LAK on r2SCAN geometries predicts that an O atom (bonded to 3 Ga; 3.35 Å from the defect) at an O vacancy holding two H (charge +2; as one H on metal and a hydroxyl; the missing O was bonded to 4 Ga; nearest metals Ga at 1.8 Å, Ga at 2.1 Å, Ga at 2.2 Å, Ga at 2.4 Å and Ga at 3.3 Å) in amorphous-phase Ga2O3 (remark: such values missed their lab check; a learned potential made the glass) has a ¹⁷O NMR quadrupolar coupling parameter C_Q of 6.23 MHz.
ωB97M-V/C-PCM//B3LYP-D4 predicts that F⁻-induced Zr–O bond scission in the ZrO2 model cluster Zr(OH)2F-OZr(OH)3 in water (3 additional explicit water molecules, 1 M etchant, pathway in which the metal first binds the incoming group) (remark: this method missed its lab check; the metal has fewer neighbors than in many solids, so may react far more easily than its film; the metal may hold too few waters; ωB97M-V's barriers on metals are below measured ones; forms with a further bridge, which can be much lower, were left out) has an activation free energy at 25 °C (largest rise from the reactants or any earlier minimum) of 68.3 kJ/mol and a log10 k (Eyring, per bond, k in s⁻¹, 25 °C, 1 M etchant) of 0.8.
transition-state theory on optB88-vdW//r2SCAN+rVV10 gives tricarbonyl(cycloheptatriene)molybdenum adsorbed on a full inhibitor layer of bis(dimethylamino)dimethylsilane (bound by SiMe2(NMe2)2 + H* → SiC4H12N* + C2H7N; 1.8 per nm²), less one molecule per cell, on amorphous Al2O3 with 7.2 OH/nm² (in-plane cell area 1.11 nm², pressure of the gas 10 Pa) (remark: not checked against measurements; one patch of a glass that a learned potential made; the slab has a lower form; with estimated vibrations) a log10(equilibrium coverage) of the molecularly adsorbed species at 250 °C, as a fraction of sites and with reactions neglected of -3.2.
rev-vdW-DF2 predicts that SiH adsorbed on Si-terminated ZrSi2(021) (axes c < a < b) has a sum of net atomic Bader charges over the adsorbate of -0.32 e, a ΔWF on adsorption, 0.92 nm² per adsorbate of -0.17 eV and a highest harmonic wavenumber of the adsorbate of 2124 cm-1.
r2SCAN with half a core hole predicts that an O atom (of a hydroxyl; neighbours Ga at 1.89 Å (which has 5 O), In at 2.08 Å (5 O); H at 1.013 Å; 1.01 Å from the defect) at interstitial H (charge +1; as a hydroxyl; nearest metals Ga at 2.5 Å, In at 2.6 Å, In at 2.7 Å, In at 2.9 Å and Ga at 2.9 Å) in amorphous InGaZnO4 (1 eV broadening, energy scale calibrated to ZnO's measured peak) (remark: not checked against measurements; a learned potential made the glass; includes a lasting rearrangement of the glass) has an O K-edge absorption intensity at the top of peak 1 of 2 (as a cross section) of 0.91 Mb and a σ_peak (O K-edge, 2nd of 2 peaks) of 1.26 Mb.
optB88-vdW//rev-vdW-DF2 predicts that the reaction TaCl* + H* → Ta* + HCl* on Al-terminated Al3Ta(110) (remark: this method puts whole depositions too far uphill) has a reaction energy at infinite separation of the adsorbed species of 2.11 eV.
PBEsol gives Ca5Cu2Cd (space group I4/mcm) (r2SCAN structure) a v_F (Fermi-surface average) of 4.30 ×10⁵ m/s.
r2SCAN+rVV10 gives a C atom (bonded to 3 H and Si; one of 2 alike) of intact adsorbed SiMe2(NMe2)2 on adsorbate-free Mo(110) (adsorbed at a surface density of 0.89 × 10¹⁴ per cm²) (remark: at best metastable, as a reacted form is lower) a smallest bonded C–H distance of 1.09 Å, a longest C–H bond length of 1.10 Å, a C–Si bond length of 1.86 Å and a vertical distance above the highest heavy atom of the adsorbate-free surface of 3.2 Å.
scalar-relativistic LDA gives an isolated pair of neutral Sn and Hg atoms (lowest electronic state found, head-on collision, by centre-of-mass energy) (remark: not checked against measurements) a distance of closest approach r_0 at E = 1000 eV of 0.766 Å and a distance of closest approach r_0 at E = 3000 eV of 0.564 Å.
harmonic transition-state theory on RPBE//rev-vdW-DF2 gives the elementary step SiCl2N(CH3)2* → SiClN(CH3)2* + Cl* on the Si-terminated (011) surface of PtSi (axes b < a < c) a 200 °C forward rate constant, log10(k/s⁻¹) of 6.0, a 300 °C forward rate constant, log10(k/s⁻¹) of 7.3, a 400 °C forward rate constant, log10(k/s⁻¹) of 8.2 and a log10(k_rev/s⁻¹) at 300 °C, per site at unit coverages of 3.1.
r²SCAN predicts that Sn migration by the interstitial mechanism in monoclinic ZrO2 (space group P21/c) (path: the lowest for long-range travel along one line, charge 0) (remark: not checked against measurements) has a migration energy of 2.16 eV.
transition-state theory on r2SCAN+rVV10 predicts that the reaction Si-N + H2O → Si-OH + H-N of one molecule with one Si-N bond in a-SiCN:H (21 at.% H, Si46N32C26H28) (at one 1.79 Å bond picked for a low transition state and for a low product, with the attacked Si bonded to 1 H and 3 N, and the leaving N to 3 Si at angles of 89° and 120° to the bond) (remark: not checked against measurements; the glass is a bond-switching model; the highest of 2 saddles; no tunnelling or back reaction) has a pre-exponential factor including the ZPE term at 25 °C (log10 of the value in s⁻¹) of 11.3, a pre-exponential factor including the ZPE term at 400 °C (log10 of the value in s⁻¹) of 11.3 and a pre-exponential factor including the ZPE term at 900 °C (log10 of the value in s⁻¹) of 11.3.
HSE06-D3(BJ)//r2SCAN+rVV10 predicts that the reaction Hf* + pyridine(g) → Hf(py)* (py = pyridine) at a top Hf atom (originally bonded to 6 F) on HfF4 (100) surface (in-plane supercell area: 1.52 nm2) (remark: not checked against measurements) has an energy change on ligand uptake of -1.81 eV.
rev-vdW-DF2//r2SCAN+rVV10 gives the etch step (*O)3Si(CH3) + HF(g) + H2O(g) → (*O)2SiF(CH3) + *OH + H2O(g) (HF breaking the Si-O back bond, with H2O as the proton's relay) on non-crystalline SiO2 carrying 4.1 Si-CH3 moieties per nm² (initial coordination shell of the reacting Si: 3 O at 1.62, 1.64 and 1.67 Å plus 1 C at 1.85 Å, scissile bond 1.62 Å, supercell area 1.45 nm²) (remark: r2SCAN+rVV10 missed its lab check on barriers; a better way to the gas may need less; may include the release of crowding strain; one patch of a glass that a learned potential made; one site of one small amorphous model) an overall E_a (max. rise from any state to a later one, incl. desorption) of 0.90 eV.
vdW-DF2 predicts that Sn(NMe2)4 adsorbed on bare W(110) (non-dissociative adsorption, θ = 0.88 nm⁻²) (remark: at best metastable, as a reacted form is lower in r2SCAN+rVV10) has a shortest adsorbate–surface N–W distance of 2.31 Å.
HSE06 predicts that F on O's site in rutile TiO2 (space group P42/mnm) (charge 0, spin 1/2, about Cs symmetry, nucleus: Ti with 6 O at 1.91 to 2.03 Å, 3.54 Å from the atom with the most spin) has a net spin within the atom's Voronoi cell of 0.016 electrons, a s-orbital spin population in the atom's PAW sphere of 0.001 electrons, a p-projected spin magnetization within the atom's PAW sphere of 0.001 electrons and an integrated d spin density inside the atomic PAW sphere of 0.017 electrons.
r2SCAN+rVV10 predicts that rock-salt Al0.75Sc0.25N with 6.25% Hf substitution and 2.08% compensating cation vacancies (both per cation site) (0 GPa, Al32Sc12Hf3N48 quasirandom supercell, single configuration) (remark: this method missed its lab check) has a total energy difference with respect to the wurtzite phase of 110.3 meV per formula unit.
r2SCAN+rVV10 gives the reaction N-[C2H6ClSi]* + HfCl4 → N-HfCl3* + [C2H6ClSi]Cl at a full inhibitor layer of dichlorodimethylsilane (bound by SiMe2Cl2 + H* → SiC2H6Cl* + HCl; 2.6 per nm²), less one molecule per cell, on amorphous Si3N4 with surface densities of 4.3 NH2 and 4.3 NH per nm² (1.16 nm² periodic slab model) (remark: an unconfirmed saddle; one patch of a glass that a learned potential made; the slab has a lower form) a Si–Cl distance between the reacting atoms in the transition state of 2.94 Å, a Hf–N distance between the reacting atoms in the transition state of 2.21 Å, a Si–N distance between the reacting atoms in the transition state of 2.26 Å and a Hf–Cl distance between the reacting atoms in the transition state of 2.45 Å.
ωB97M-V/C-PCM//B3LYP-D4 predicts that F⁻-induced Ge–Si bond scission in the SiGe model cluster Ge(SiH3)(OH)2-SiH3 in water (plus 3 explicit H2O, etchant conc. 1 M, proceeding associatively) (remark: this method missed its lab check; the change with temperature is unreliable; ωB97M-V's barriers for Ge and SiGe are far above those from measured etch rates) has a log10 k (Eyring, per bond, k in s⁻¹, 80 °C, 1 M etchant) of -5.5.
transition-state theory with Eckart tunneling on ωB97M-V//ωB97X-D3(BJ) predicts that the gas-phase addition pathway from OsO4 + H2 to OsO2(OH)2 (remark: not checked against measurements; may be far slower at low pressure) has a log₁₀[k_∞(100 °C)/(cm³ molec⁻¹ s⁻¹)] of -25.8, a log₁₀[k_∞(200 °C)/(cm³ molec⁻¹ s⁻¹)] of -22.9, a log₁₀[k_∞(300 °C)/(cm³ molec⁻¹ s⁻¹)] of -21.0 and a log₁₀[k_∞(400 °C)/(cm³ molec⁻¹ s⁻¹)] of -19.6.
r2SCAN+rVV10 gives Si0.5Ge0.5(100)-(2×1), with one H on each dimer atom, after replacing 0.8 H per nm² by Br (1.23 nm² cell) (remark: from a provisional projection; one random arrangement of the alloy) a ⟨ICOHP⟩ before modification (intact back bonds to Ge and Si, surface Si receiving 1 added Br) of -5.32 eV and a mean ICOHP of the retained back-bonds between surface Si bound to 1 newly introduced Br and its Ge and Si neighbours, following modification of -5.31 eV.
binary-encounter-Bethe (BEB) theory on Hartree-Fock orbitals with an ωB97M-V threshold predicts that gaseous OsH (name: osmium monohydride) (remark: not checked against measurements; Hartree-Fock's electronic state may differ from DFT's) has a peak electron-impact TICS of 6.55 Å² and an electron energy at the ionization cross section maximum of 62 eV.
r2SCAN+rVV10 predicts that the reaction AlMe2* → AlMe* + Me* (further dissociation; following AlMe3 → AlMe2* + Me*; the grafted Al is bonded to three Ru of the surface) on adsorbate-free Ru(0001) (1.01 nm² simulation cell) (remark: not checked against measurements; a ligand had already left the adsorbed group, unlike in the equation; other bonds change too; the starting fragment isn't quite the equation's; the surface rearranged as it relaxed) has an E_rxn of 0.52 eV.
RPBE on rescaled PBEsol geometries gives the Cu (320) surface (space group Fm-3m, #225) (off-cut from (110), not reconstructed) (remark: not checked against measurements) a surface energy per unit area of 1.36 J/m². When Cu (Fm-3m) is measured, the mean surface energy is 1.73 J/m² (at high temperature, in vacuum or inert gas, zero creep).